Calculated properties

- glassy Hf–Mg–O–N (28.3 at.% Hf, 12.1 at.% Mg, 41.1 at.% O and 18.5 at.% N): r²SCAN (remark: a learned potential made the glass) static dielectric constant 19.116
- glassy Ti–Nb–O (29.1 at.% Ti, 3.6 at.% Nb and 67.3 at.% O): r²SCAN+rVV10 (remark: a learned potential made the glass) mean Born charge (Nb) 6.67 e, mean Born charge (O) -2.69 e, mean Born charge (Ti) 5.36 e
- glassy Si–Al–P–O (17.8 at.% Si, 13.3 at.% Al, 3.8 at.% P and 65.1 at.% O): r²SCAN+rVV10 (remark: a learned potential made the glass; this method failed its lab check; its conductivities tend to be low) Allen-Feldman thermal conductivity (600 K) 1.16 W/(m K)
- melt-quenched amorphous ZrNb (atomic ratio Zr:Nb = 54:46): r²SCAN (remark: a learned potential made the glass; some cells are partly ordered; not converged) thermopower at 300 K 4.4 μV/K